Ta3Ga2 in P4/mbm by r2SCAN → density 13.80 g/cc, ΔE vs. competing phases -41 meV per atom, cohesive energy (E_coh) 6.27 eV/atom, DOS(E_F) 0.29 per eV per atom
Ni3Be2Bi in P4/nmm by r2SCAN+rVV10 → density 8.67 g/cc, ΔE vs. competing phases 35 meV per atom, cohesive energy (E_coh) 4.44 eV/atom, DOS(E_F) 0.30 per eV per atom
half-Heusler LaPdBi by PBE → density 8.96 g/cc, ΔE vs. competing phases -93 meV per atom, cohesive energy (E_coh) 4.48 eV/atom
RbInPb in P4/nmm by r2SCAN → density 6.02 g/cc, ΔE vs. competing phases -5 meV per atom, cohesive energy (E_coh) 2.29 eV/atom, DOS(E_F) 0.21 per eV per atom
LiRuB in P-421m by r2SCAN → density 5.20 g/cc, ΔE vs. competing phases -31 meV per atom, cohesive energy (E_coh) 4.96 eV/atom, DOS(E_F) 0.28 per eV per atom
RhBC2N2 in P-4m2 by r2SCAN → density 5.28 g/cc, ΔE vs. competing phases 472 meV per atom, cohesive energy (E_coh) 6.06 eV/atom, DOS(E_F) 0.01 per eV per atom
KRh2P2 in I4/mmm by LDA → density 5.46 g/cc, DOS(E_F) 0.27 per eV per atom
Cs2Mn3S4 in Ibam by r2SCAN → density 3.89 g/cc, ΔE vs. competing phases -86 meV per atom, cohesive energy (E_coh) 3.87 eV/atom [measured: density = 3.83 g/cm³ (orthorhombic, single crystal, pycnometry)]
HoRhSi in I41md by r2SCAN → density 8.44 g/cc, ΔE vs. competing phases 90 meV per atom, DOS(E_F) 0.46 per eV per atom
NaBa2Cd2Bi4 in Cmce by r2SCAN+rVV10 → density 7.80 g/cc, ΔE vs. competing phases 33 meV per atom, cohesive energy (E_coh) 2.68 eV/atom, DOS(E_F) 0.62 per eV per atom
Li2LuCuCl6 in P-31c by r2SCAN → density 3.67 g/cc, ΔE vs. competing phases 44 meV per atom, cohesive energy (E_coh) 3.84 eV/atom
CaNi4Mn3O8 in R-3m by r2SCAN → density 5.84 g/cc, ΔE vs. competing phases 108 meV per atom, cohesive energy (E_coh) 5.00 eV/atom
Li7Cd4Al2P7 in P1 by r2SCAN → density 3.52 g/cc, cohesive energy (E_coh) 2.96 eV/atom
RbLiWO4 in Cc by r2SCAN → density 4.25 g/cc, ΔE vs. competing phases -10 meV per atom, cohesive energy (E_coh) 5.50 eV/atom
Mn2Co3Ge in P63/mmc by PBE → density 8.17 g/cc, ΔE vs. competing phases 140 meV per atom, cohesive energy (E_coh) 4.45 eV/atom, DOS(E_F) 0.94 per eV per atom
FeNiSb2 in Pmma by r2SCAN → density 8.42 g/cc, ΔE vs. competing phases 57 meV per atom, cohesive energy (E_coh) 3.69 eV/atom, DOS(E_F) 0.47 per eV per atom
MnVO4 in P2/c by r2SCAN+U → density 4.78 g/cc, ΔE vs. competing phases 49 meV per atom, DOS(E_F) 0.05 per eV per atom
YCuS2 in P212121 by r2SCAN → density 4.20 g/cc, ΔE vs. competing phases 41 meV per atom, cohesive energy (E_coh) 5.04 eV/atom
Li2PdO2 in Immm by r2SCAN → density 4.91 g/cc, ΔE vs. competing phases -37 meV per atom, cohesive energy (E_coh) 4.08 eV/atom [measured: density = 4.85 g/cm³ (Li2CuO2 type, single crystal, X-ray density, single-crystal X-ray diffraction)]
TlYI4 in P-1 by r2SCAN → density 4.77 g/cc, ΔE vs. competing phases 30 meV per atom, cohesive energy (E_coh) 3.20 eV/atom
CoBO3 in C2/c by r2SCAN → density 5.27 g/cc, ΔE vs. competing phases 52 meV per atom, cohesive energy (E_coh) 5.77 eV/atom
Cs3YBr6 in P21/c by r2SCAN+rVV10 → density 3.81 g/cc, ΔE vs. competing phases 44 meV per atom, cohesive energy (E_coh) 3.68 eV/atom
Au2Se in Pn-3m by r2SCAN+rVV10 → density 9.42 g/cc, cohesive energy (E_coh) 3.34 eV/atom
Li5CrMn3P4 in Cm by r2SCAN → density 3.14 g/cc, ΔE vs. competing phases 35 meV per atom, cohesive energy (E_coh) 3.35 eV/atom